Compound; Method; Remark; Result
crystal of GeO2 grown at anion share 1 and a temperature of 1100 °C, with gallium doping of 10^18 per cm³; our DFT code (r2SCAN); -; "electronic chemical potential μe at T = 300 K 0.118 eV; log10 dopant solubility [cm^-3] 20.53"
ZnO, doped with 10^18.3 cm⁻³ Li, grown at 1300 °C with anion share 1; VASP (PBEsol); -; "electronic chemical potential μe at T = 300 K 0.162 eV; acceptor level EA 0.234 eV; log10 of the compensating charge density in cm⁻³ 12.57; log10 dopant solubility [cm^-3] 21.48; thermodynamic supersaturation -1.53 eV"
GaN doped to 10^17.85 cm⁻³ with magnesium, grown at 1050 °C in 10^0 bar of hydrogen with the anion chemical potential a fraction 1 of the way from the anion-poor to the anion-rich limit, and subsequently annealed at 1050 °C; our DFT code (r2SCAN); hydrogen from H2 or its compound with the anion, whichever gives it the lower chemical potential; "electronic chemical potential μe at T = 300 K 0.178 eV; acceptor level EA 0.218 eV"